[PBEsol] monoclinic In2Ga3Ge [Pm, no. 6] (remark: doubtful: the cell and its end members may not have kept one structure): mixing energy relative to InGa2 and InGe2 in the I4/mmm structure = 0.134 meV/atom
[PBEsol] In2GaGe3 [Pm] (remark: doubtful: the cell and its end members may not have kept one structure): mixing energy relative to InGa2 and InGe2 in the I4/mmm structure = 12.71 meV/atom